Simulation summary

CaY4S4 (C2/m) by r²SCAN -> yttrium 4d occupation number per atom 2.1, sulfur 3p occupation number per atom 4.8, occupied S 3p band center relative to the Fermi level -5.19 eV
Mn2MgCuBa2F14 (P-1) by r²SCAN+U -> stiffness coefficient c24 -0.5 GPa, stiffness coefficient c25 -2.6 GPa, stiffness coefficient c26 7.9 GPa, stiffness coefficient c34 -6.0 GPa, stiffness coefficient c35 -2.9 GPa, stiffness coefficient c36 7.9 GPa
C22H36N4O12 (P-1) by r²SCAN + spin-orbit coupling -> valence-band spin splitting 0.00 meV, linear spin-splitting coefficient for holes 0.00 eV Å, magnitude of the conduction-band spin splitting 0.00 meV, spin-splitting parameter α of the conduction band 0.00 eV Å
C22H24CuN4O4 (P-1) by r²SCAN+rVV10 -> energy above the convex hull 148 meV per atom, cohesive energy per atom 4.95 eV/atom, volumetric mass density 1.57 g/cc
CaAuSi (Imm2) by r²SCAN -> reflectivity at 450 nm 42 %, reflectivity at 550 nm 46 %, reflectivity at 633 nm 42 %, reflectivity at 650 nm 42 %
ScAgSe2 (Cm) by HSE06 -> calculated E_gap 1.3 eV
Pt4RhFe3 (Pmma) by r²SCAN -> ωp 3.78 eV, √⟨v_F²⟩ 3.58 ×10⁵ m/s, interconnect figure of merit ρλ 14.7 ×10⁻¹⁶ Ω m², smallest intraband plasma frequency 3.06 eV, largest intraband plasma frequency 4.41 eV, resistivity scaling figure of merit ρλ for the best axis 11.7 ×10⁻¹⁶ Ω m²
ZnPtNi2Sc4 (R-3m) by r²SCAN -> electric field gradient (EFG) Vzz at nickel nuclei 0.09 ×10²¹ V/m², EFG asymmetry (Ni) 0.00, absolute value of the nuclear quadrupole coupling constant of nickel 0.372 MHz, highest ν_NQR(Ni) 0.186 MHz, electric field gradient (EFG) Vzz at zinc nuclei -0.69 ×10²¹ V/m², EFG asymmetry (Zn) 0.00
V2HfSe6 (C2/m) by r²SCAN+rVV10 -> electric field gradient (EFG) Vzz at hafnium nuclei -11.6 ×10²¹ V/m², EFG asymmetry (Hf) 0.88, absolute value of the nuclear quadrupole coupling constant of hafnium 948 MHz, highest ν_NQR(Hf) 186 MHz, electric field gradient (EFG) Vzz at vanadium nuclei -3.52 ×10²¹ V/m², EFG asymmetry (V) 0.39
SnZn2Se4 (P-42m) by r²SCAN+rVV10 -> bulk modulus 46 GPa
PuCu2Ag3O6 (C2/m) by r²SCAN+U -> plutonium 5f occupation number per atom 4.8, normalized first moment of the occupied Pu 5f projected density of states about the VBM -2.12 eV, oxygen 2p occupation number per atom 4.9, normalized first moment of the occupied O 2p projected density of states about the VBM -3.83 eV
Mo3W2Nb3 (Immm) by r²SCAN -> ε″ (interband, 0.5 eV) 40, ε″ (interband, 0.75 eV) 35, ε″ (interband, 1 eV) 35, ε″ (interband, 1.25 eV) 36, ε″ (interband, 1.5 eV) 31, ε″ (interband, 2 eV) 25
AuRh2Sr6 (P-31m) by r²SCAN -> reflectivity at 450 nm 46 %, reflectivity at 550 nm 50 %, reflectivity at 633 nm 52 %, reflectivity at 650 nm 52 %
Sr2Zn3AlGe4 (P-4m2) by r²SCAN -> electric field gradient (EFG) Vzz at strontium nuclei 1.45 ×10²¹ V/m², EFG asymmetry (Sr) 0.20, absolute value of the nuclear quadrupole coupling constant of strontium 10.7 MHz, highest ν_NQR(Sr) 1.77 MHz, electric field gradient (EFG) Vzz at aluminum nuclei -1.24 ×10²¹ V/m², EFG asymmetry (Al) 0.00
Hg2AgCs3F9 (P-3m1) by r²SCAN -> density of states at the Fermi level 0.14 per eV per atom
Pd4Ni3Co (C2/m) by r²SCAN -> density of states at the Fermi level 1.05 per eV per atom
Pu3PbRb3Se8 (R-3m) by r²SCAN+rVV10 -> ΔEf -1.5 eV/atom
Pd3Y2Si2 (C2/m) by r²SCAN -> shear modulus μ 51.8 GPa, elastic modulus (E) 136 GPa, lateral contraction ratio ν 0.32, volumetric mass density 7.26 g/cc, bulk modulus (K) 123 GPa, universal elastic anisotropy index 0.90
TmSrLiCl6 (P-31c) by r²SCAN+rVV10 -> electric field gradient (EFG) Vzz at lithium nuclei -0.014 ×10²¹ V/m², EFG asymmetry (Li) 0.00, absolute value of the nuclear quadrupole coupling constant of lithium 0.014 MHz, highest ν_NQR(Li) 0.007 MHz, electric field gradient (EFG) Vzz at strontium nuclei -0.45 ×10²¹ V/m², EFG asymmetry (Sr) 0.00
VSn2CsBr8 (P-1) by r²SCAN+U+rVV10 -> magnetisation μ0M 0.058 T
La4N3S (R-3m) by r²SCAN -> stiffness coefficient c11 188 GPa, stiffness coefficient c12 77.4 GPa, stiffness coefficient c13 74.6 GPa, stiffness coefficient c33 190 GPa, stiffness coefficient c44 62.8 GPa, stiffness coefficient c14 -5.1 GPa
Cu2YErO4 (P-3m1) by r²SCAN -> shortest Cu–O bond length 1.81 angstrom, shortest Er–O bond length 2.26 angstrom, shortest Y–O bond length 2.27 angstrom
Ba5Ag3 (I4/mcm) by r²SCAN -> net spin moment 0.0 μB per atom
Sc4GeS3 (I4/mmm) by r²SCAN -> optical dielectric constant (real part, 633 nm) 4.4, ε2 at 633 nm 8.1